DFT results

* Ti4CrMoFe2 (P4/mmm): MS-B86bl (remark: doubtful: the cells may be in different spin or electronic states, so their differences needn't come from the stated change) cell volume per atom 13.8 A^3/atom
* NbRuGe (P-6m2): PET-OMAD-S (machine-learned potential) elastic stiffness constant C44 55.75 GPa, Hill-averaged Poisson ratio 0.338, longitudinal wave speed cL in a polycrystal 5.614 km/s, S-wave velocity of the polycrystalline material 2.780 km/s, θD from elastic constants 376.1 K
* CrRuP (Pnma), at 2.5 GPa: DFT-PBEsol cell volume per atom 12.6 A^3/atom
* Ti2CrPt9 (P4/mmm), -1% biaxial strain in the (110) plane: PBEsol+DMFT calculated bandgap energy 0.00 eV
* Sr2Ti2Sb2OF2 (I4/mmm): SevenNet-l3i5 (machine-learned potential) cell volume per atom 20.1 A^3/atom
* Cu2Al3 (P-3m1), +1.6% uniaxial strain along [1-100]: PET-OMAD-S (machine-learned potential) cell volume per atom 14.6 A^3/atom
* BaRu2AsP (I4mm): hybrid DFT (HSE06) enthalpy of formation -1.00 eV atom⁻¹
* Ba4RhAu (C2/m): DFT-PBEsol cell volume per atom 43.0 A^3/atom